When the gas-phase oxidative-addition pathway from IrH(CO)₃ + CH₃OH to IrH₂(CH₃O)(CO)₃ is calculated with ωB97M-V//ωB97X-D3(BJ) (remark: this method missed its lab check on transition metals' reaction enthalpies), the ΔrH(298 K) is -0.6 kJ mol⁻¹, the ΔGr at 1 bar and 100 °C is 64.7 kJ mol⁻¹, the ΔGr at 1 bar and 200 °C is 82.7 kJ mol⁻¹, the ΔGr at 1 bar and 300 °C is 100.5 kJ mol⁻¹ and the ΔGr at 1 bar and 400 °C is 118.3 kJ mol⁻¹. We ran PW6B95-D3(BJ)//ωB97X-D3(BJ) on the gas-phase protolysis Pt(MeCp)(CH3)(OH)2 + H2O → Pt(MeCp)(OH)3 + CH4 (remark: the same calculation in ωB97M-V missed its lab check on transition metals' reaction enthalpies) and found that its ΔrH(298 K) is 21.2 kJ mol⁻¹. When the gas-phase protolysis Ru(dmpd)2 + N2H4 → Ru(NH2NH)(dmpd) + Hdmpd (Hdmpd: 2,4-dimethyl-1,3-pentadiene, dmpd: 2,4-dimethylpentadienyl) is calculated with PW6B95-D3(BJ)//ωB97X-D3(BJ) (remark: the same calculation in ωB97M-V missed its lab check on transition metals' reaction enthalpies), the ΔrH(298 K) is 114.4 kJ mol⁻¹. When the gas-phase protolysis W((CH3)3CN)2(N(CH3)2)2 + HCOOH → W((CH3)3CN)2(N(CH3)2)(HCOO) + HN(CH3)2 is calculated with PBE0-D3(BJ)//ωB97X-D3(BJ) (remark: the same calculation in ωB97M-V missed its lab check on transition metals' reaction enthalpies), the ΔrH(298 K) is -31.3 kJ mol⁻¹. When the protolytic elimination of HCl from WO₂Cl₂ + CH₃CH₂OH to form WO₂(CH₃CH₂O)Cl in the gas phase is calculated with r²SCAN-D4//ωB97X-D3(BJ) (remark: the same calculation in ωB97M-V missed its lab check on transition metals' reaction enthalpies), the ΔrH(298 K) is -5.7 kJ mol⁻¹. When the gas-phase metathesis reaction between V(N(CH₃)₂)4 and SiH₂Cl₂ yielding V(N(CH₃)₂)3Cl plus SiH₂ClN(CH₃)₂ is calculated with r²SCAN-D4//ωB97X-D3(BJ) (remark: not checked against measurements), the ΔrH(298 K) is -58.5 kJ mol⁻¹. We ran PBE0-D3(BJ)//ωB97X-D3(BJ) on the abstraction ScBr₃(g) + CH₃(g) → ScBr₂(g) + CH₃Br(g) (remark: the same calculation in ωB97M-V missed its lab check on transition metals' reaction enthalpies) and found that its ΔrH(298 K) is 132.6 kJ mol⁻¹. When the gas-phase ligand exchange PtH(MeCp)(CH3)2 + AlH3 → PtH2(MeCp)(CH3) + AlH2(CH3) is calculated with PW6B95-D3(BJ)//ωB97X-D3(BJ) (remark: not checked against measurements), the ΔrH(298 K) is -64.3 kJ mol⁻¹. When gas-phase ligand exchange between NiHCl and SiH₄ to form NiH₂ and SiH₃Cl is calculated with r²SCAN-D4//ωB97X-D3(BJ) (remark: not checked against measurements; a ground state's spin is unsure), the ΔrH(298 K) is 61.6 kJ mol⁻¹. When the gas-phase reaction CH2CHNCCH2 → CH2CN + CH2CH is calculated with CCSD(T)//PBE0-D3(BJ) (remark: not checked against measurements), the ΔrH(298 K) is 273.5 kJ mol⁻¹. When the gas-phase protolysis Ru(OH)F4 + H2O → Ru(OH)2F3 + HF is calculated with r²SCAN-D4//ωB97X-D3(BJ) (remark: the same calculation in ωB97M-V missed its lab check on transition metals' reaction enthalpies), the ΔrH(298 K) is -1.4 kJ mol⁻¹. When the gas-phase protolysis Ti(CH3)2Cp2 + CH3OH → Ti(CH3O)(CH3)2Cp + CpH is calculated with r²SCAN-D4//ωB97X-D3(BJ) (remark: the same calculation in ωB97M-V missed its lab check on transition metals' reaction enthalpies), the ΔrH(298 K) is -18.3 kJ mol⁻¹. We ran r²SCAN-D4//ωB97X-D3(BJ) on gas-phase ligand exchange between RuCl₄ and Si₂H₆ to form RuHCl₃ and SiH₃SiH₂Cl (remark: not checked against measurements; a ground state's spin is unsure) and found that its ΔrH(298 K) is -55.4 kJ mol⁻¹. When the gas-phase protonolysis AlH(CH₃)₂ + CH₃C(O)OH → AlH(CH₃C(O)O)(CH₃) + CH₄ is calculated with CCSD(T)//ωB97X-D3(BJ), the ΔrH(298 K) is -223.2 kJ mol⁻¹. We ran r²SCAN-D4//ωB97X-D3(BJ) on the gas-phase ligand exchange Al(CH₃)F₂ + Al(CH₃)₃ → 2 Al(CH₃)₂F (remark: not checked against measurements) and found that its ΔrH(298 K) is -13.5 kJ mol⁻¹. When gas-phase ligand exchange between RhF₆ and Zn(C₂H₅)₂ to form Rh(C₂H₅)F₅ and Zn(C₂H₅)F is calculated with PW6B95-D3(BJ)//ωB97X-D3(BJ) (remark: not checked against measurements; a species has a lower, rearranged form; a species is a high-lying quartet, not what would really form), the ΔrH(298 K) is -251.6 kJ mol⁻¹. When the gas-phase insertion pathway from Ta(CH₃)₃Cl₂ + SiHCl to Ta(SiHClCH₃)(CH₃)₂Cl₂ is calculated with PBE0-D3(BJ)//ωB97X-D3(BJ) (remark: the same calculation in ωB97M-V missed its lab check on transition metals' reaction enthalpies), the ΔrH(298 K) is -221.5 kJ mol⁻¹. When the gas-phase abstraction Al(CH3CH(CH3)O)(CH3)2 + H → Al(CH3CH(CH3)O)(CH2)(CH3) + H2 is calculated with PW6B95-D3(BJ)//ωB97X-D3(BJ), the ΔrH(298 K) is -18.4 kJ mol⁻¹. We ran r²SCAN-D4//ωB97X-D3(BJ) on the gas-phase oxidative addition TaHCp2 + HI → TaH2Cp2I (remark: the same calculation in ωB97M-V missed its lab check on transition metals' reaction enthalpies; strong spin-orbit coupling is left out) and found that its ΔrH(298 K) is -210.4 kJ mol⁻¹. We ran r²SCAN-D4//ωB97X-D3(BJ) on the reaction Ti(CH₃)Cl₃(g) + SiHCl₃(g) → Ti(SiCl₃)Cl₃(g) + CH₄(g) (remark: not checked against measurements) and found that its ΔrH(298 K) is -0.2 kJ mol⁻¹. When gas-phase ligand exchange between Sn(CH₃)₄ and BH₃ to form SnH(CH₃)₃ and BH₂CH₃ is calculated with PBE0-D3(BJ)//ωB97X-D3(BJ) (remark: not checked against measurements), the ΔrH(298 K) is -35.0 kJ mol⁻¹. When gas-phase ligand exchange between BBr₃ and SiH₂I₂ to form BBr₂I and SiH₂BrI is calculated with PW6B95-D3(BJ)//ωB97X-D3(BJ) (remark: not checked against measurements), the ΔrH(298 K) is 6.2 kJ mol⁻¹. When gas-phase ligand exchange between InHCl₂ and SiH₄ to form InH₂Cl and SiH₃Cl is calculated with PW6B95-D3(BJ)//ωB97X-D3(BJ) (remark: not checked against measurements), the ΔrH(298 K) is 22.3 kJ mol⁻¹. We ran CCSD(T)//ωB97X-D3(BJ) on the abstraction Al(CH₃CH(CH₃)O)(CH₃)₂ + Br → Al(CH₃CH(CH₂)O)(CH₃)₂ + HBr in the gas phase and found that its ΔrH(298 K) is 64.6 kJ mol⁻¹.